compound  space group  functional  result
C8H10F3N3O3  P-1  r²SCAN + spin-orbit coupling  valence spin splitting 0.00 meV; valence spin splitting coefficient α 0.00 eV Å; conduction spin splitting 0.00 meV; conduction spin splitting coefficient α 0.00 eV Å
lanthanum yttrium sulfide  P21/m  r²SCAN + spin-orbit coupling  valence spin splitting 0.00 meV; valence spin splitting coefficient α 0.00 eV Å; conduction spin splitting 0.00 meV; conduction spin splitting coefficient α 0.00 eV Å
C18H34Ge4S2  P-1  r²SCAN + spin-orbit coupling  valence spin splitting 0.00 meV; valence spin splitting coefficient α 0.00 eV Å; conduction spin splitting 0.00 meV; conduction spin splitting coefficient α 0.00 eV Å
Cs4H2BrF  Imma  r²SCAN + spin-orbit coupling  valence spin splitting 0.00 meV; valence spin splitting coefficient α 0.00 eV Å; conduction spin splitting 0.00 meV; conduction spin splitting coefficient α 0.00 eV Å
K3RbCs4F8  R-3m  r²SCAN + spin-orbit coupling  valence spin splitting 0.00 meV; valence spin splitting coefficient α 0.00 eV Å; conduction spin splitting 0.00 meV; conduction spin splitting coefficient α 0.00 eV Å
KGeH3  Pnma  r²SCAN + spin-orbit coupling  valence spin splitting 0.00 meV; valence spin splitting coefficient α 0.00 eV Å; conduction spin splitting 0.00 meV; conduction spin splitting coefficient α 0.00 eV Å
CH5FO4PSc  P212121  r²SCAN + spin-orbit coupling  valence spin splitting 0.00 meV; conduction spin splitting 0.00 meV
C18H10F8  P-1  r²SCAN + spin-orbit coupling  valence spin splitting 0.00 meV; valence spin splitting coefficient α 0.00 eV Å; conduction spin splitting 0.00 meV; conduction spin splitting coefficient α 0.00 eV Å
CuRbO  I4/mmm  r²SCAN + spin-orbit coupling  valence spin splitting 0.00 meV; valence spin splitting coefficient α 0.00 eV Å; conduction spin splitting 0.00 meV; conduction spin splitting coefficient α 0.00 eV Å
AuAc4LiO8  Cmmm  r²SCAN + spin-orbit coupling  valence spin splitting 0.00 meV; valence spin splitting coefficient α 0.00 eV Å; conduction spin splitting 0.00 meV; conduction spin splitting coefficient α 0.00 eV Å
Pb3Al2F12  P21/c  r²SCAN + spin-orbit coupling  valence spin splitting 0.00 meV; valence spin splitting coefficient α 0.00 eV Å; conduction spin splitting 0.00 meV; conduction spin splitting coefficient α 0.00 eV Å
HfMgK2Se4  P2/m  r²SCAN + spin-orbit coupling  valence spin splitting 0.00 meV; valence spin splitting coefficient α 0.00 eV Å; conduction spin splitting 0.00 meV; conduction spin splitting coefficient α 0.00 eV Å
YbCaI4  P2/m  r²SCAN + spin-orbit coupling  valence spin splitting 0.00 meV; valence spin splitting coefficient α 0.00 eV Å; conduction spin splitting 0.00 meV; conduction spin splitting coefficient α 0.00 eV Å
RbPTeO5  P-1  r²SCAN + spin-orbit coupling  valence spin splitting 0.00 meV; valence spin splitting coefficient α 0.00 eV Å; conduction spin splitting 0.00 meV; conduction spin splitting coefficient α 0.00 eV Å
YLiS2  R-3m  r²SCAN + spin-orbit coupling  valence spin splitting 0.00 meV; valence spin splitting coefficient α 0.00 eV Å; conduction spin splitting 0.00 meV; conduction spin splitting coefficient α 0.00 eV Å
HgC3NH4Br2  P-1  r²SCAN + spin-orbit coupling  valence spin splitting 0.00 meV; valence spin splitting coefficient α 0.00 eV Å; conduction spin splitting 0.00 meV; conduction spin splitting coefficient α 0.00 eV Å